Simulation summary

| formula | space group | case | method | volume [Å³ per atom] |
|---|---|---|---|---|
| rhombohedral ordered Mg0.5Zn0.5O | R3m | (0001) biaxial strain, ε = -0.75% | rigid-ion Morse (force field) | 11.8 |